First-principles data

ZrHfSe3Te in P3m1, #156, ε_biax = +1% in the (0001) plane by LDA+SOC -> mean density of states in a window of roughly ±0.2 eV centred on E_F 0.203 states/eV per atom
Ta2Ir in I4/mmm by optPBE-vdW -> mean density of states in a window of roughly ±0.2 eV centred on E_F 0.852 states/eV per atom, Fermi-surface average of v_F 5.045 10⁵ m/s
In2Al3Sb5 in R-3m by DFT-LDA -> mean density of states in a window of roughly ±0.2 eV centred on E_F 0.604 states/eV per atom
In3MgBa in I-4m2, #119 by rSCAN -> mean density of states in a window of roughly ±0.2 eV centred on E_F 0.310 states/eV per atom